First-principles data

| crystal | symmetry | system | functional | remark | result |
|---|---|---|---|---|---|
| potassium chromium sulfide (KCrS2) | R3m, rhombohedral | tin dopant on a chromium site (Sn_Cr), 1-in-7 replacement | DFT-PBEsol | - | total magnetization of the cell 17 Bohr magnetons; maximum local spin moment 2.758 Bohr magnetons |
| scandium sulfide (Sc2S3) | R-3, rhombohedral | neutral interstitial scandium (Sc_i), calculated in a cell of 30 atoms | AM05 | doubtful | total magnetization of the cell 0.102 Bohr magnetons; maximum local spin moment 0.019 Bohr magnetons |
| tin oxide (SnO2) | - | antimony dopant on a tin site (Sb_Sn) in a sheet, 1-in-12 replacement | DFT (r2SCAN) | doubtful | total magnetization of the cell 0.500 Bohr magnetons; maximum local spin moment 0.093 Bohr magnetons |
| calcium phosphide (CaP4) | P21/c, monoclinic | neutral vacancy on the phosphorus sublattice (V_P) (4-fold site), calculated in a cell of 30 atoms | DFT-PBEsol | doubtful: the moment doesn't fit the electron count, so bands are partly filled on this k-mesh | total magnetization of the cell 0.555 Bohr magnetons; maximum local spin moment 0.107 Bohr magnetons |
| tetragonal zircon BiVO4 | - | hafnium dopant on a vanadium site (Hf_V), with 25% hafnium | PBEsol+U | doubtful | total magnetization of the cell 0.257 Bohr magnetons; maximum local spin moment 0.029 Bohr magnetons |
| CuCr4AlSe8 | F-43m | I substituting for Se (next to 3 Cr and 1 Cu), 12.5% I | DFT (r2SCAN) | - | total magnetization of the cell 12.97 Bohr magnetons; maximum local spin moment 3.386 Bohr magnetons |
| Ruddlesden-Popper Sr2TiO4 | - | scandium dopant on a strontium site (Sc_Sr), 1-in-10 replacement | DFT (r2SCAN) | doubtful | total magnetization of the cell 0.111 Bohr magnetons; maximum local spin moment 0.018 Bohr magnetons |
| Sr4PSbI2 | P2/m, monoclinic | germanium dopant on an antimony site (Ge_Sb), 1-in-4 replacement | TASK | - | total magnetization of the cell 0.969 Bohr magnetons; maximum local spin moment 0.335 Bohr magnetons |
| ordered GaP0.5As0.5 | Pm, monoclinic | tin dopant on a phosphorus site (Sn_P) (site 1 of 4), 1-in-8 replacement | DFT-PBEsol | doubtful | total magnetization of the cell 0.332 Bohr magnetons; maximum local spin moment 0.050 Bohr magnetons |
| thortveitite (Sc2Si2O7) | C2/m, monoclinic | manganese dopant on a scandium site (Mn_Sc), 1-in-6 replacement | DFT-PBEsol | - | total magnetization of the cell 4 Bohr magnetons; maximum local spin moment 3.635 Bohr magnetons |
| TeO3 | R-3c | P substituting for Te, 1 in 8 | DFT (r2SCAN) | - | total magnetization of the cell 0.999 Bohr magnetons; maximum local spin moment 0.144 Bohr magnetons |
| Ba2SrAl2As4 | P-1 | neutral Al vacancy, 36-atom cell | DD-r²SCANH | doubtful | total magnetization of the cell 1 Bohr magnetons |
| GaPSe4 | P-42c, tetragonal | tin dopant on a gallium site (Sn_Ga), 1-in-4 replacement | DFT (r2SCAN) | - | total magnetization of the cell 1 Bohr magnetons; maximum local spin moment 0.153 Bohr magnetons |
| Ba-Sr compound Ba2Sr7 | P-31m, trigonal | neutral vacancy on the barium sublattice (V_Ba), calculated in a cell of 27 atoms | r²SCAN+D4 | doubtful: the moment doesn't fit the electron count, so bands are partly filled on this k-mesh | total magnetization of the cell 8.414 Bohr magnetons; maximum local spin moment 0.397 Bohr magnetons |
| ordered Ga0.4Al0.6P | Cm, monoclinic | oxygen dopant on a phosphorus site (O_P) (site 5 of 5), 1-in-15 replacement | LAK | - | total magnetization of the cell 1 Bohr magnetons; maximum local spin moment 0.234 Bohr magnetons |
| hafnium zirconium titanium sulfide (Hf2ZrTi2S10) | P3m1, trigonal | bromine dopant on a sulfur site (Br_S) (site 8 of 10), 1-in-30 replacement | r²SCAN+rVV10 | doubtful | total magnetization of the cell 0.435 Bohr magnetons; maximum local spin moment 0.062 Bohr magnetons |
| SnGe4SiN8 | I-4, tetragonal | neutral vacancy on the germanium sublattice (V_Ge), calculated in a cell of 28 atoms | DFT-PBEsol | - | total magnetization of the cell 4 Bohr magnetons; maximum local spin moment 0.568 Bohr magnetons |
| titanium tin sulfide (TiSnS4) | P3m1, trigonal | neutral vacancy on the tin sublattice (V_Sn) (site 2 of 2), calculated in a cell of 36 atoms | r²SCAN+D3(BJ) | - | total magnetization of the cell 4 Bohr magnetons; maximum local spin moment 0.421 Bohr magnetons |
| Ti4AlN3 MAX phase | - | iron dopant on a titanium site (Fe_Ti) (6-fold site), with 12.5% iron | GAM | - | total magnetization of the cell 4.036 Bohr magnetons; maximum local spin moment 3.454 Bohr magnetons |
| YHBrI | P-6m2, hexagonal | neutral vacancy on the bromine sublattice (V_Br), calculated in a cell of 32 atoms | rev-vdW-DF2 | - | total magnetization of the cell 1 Bohr magnetons; maximum local spin moment 0.146 Bohr magnetons |
| KNa2PO3S | Cm, monoclinic | neutral sulfur-on-phosphorus antisite (S_P), calculated in a cell of 32 atoms | DFT (r2SCAN) | - | total magnetization of the cell 1 Bohr magnetons; maximum local spin moment 0.440 Bohr magnetons |
| mercury tungsten oxide (HgWO4) | C2/c, monoclinic | nitrogen dopant on an oxygen site (N_O) (4-fold site), 1-in-16 replacement | DFT-PBEsol | - | total magnetization of the cell 1 Bohr magnetons; maximum local spin moment 0.596 Bohr magnetons |
| nickel aluminum oxide (NiAl2O4) | I41/amd, tetragonal | zirconium dopant on a nickel site (Zr_Ni), 1-in-4 replacement | hybrid DFT (HSE06) | - | total magnetization of the cell 4 Bohr magnetons; maximum local spin moment 1.456 Bohr magnetons |
| FrLiPo | P4/nmm, tetragonal | neutral copper interstitial (Cu_i), calculated in a cell of 24 atoms | DFT (r2SCAN) | - | total magnetization of the cell 0.999 Bohr magnetons |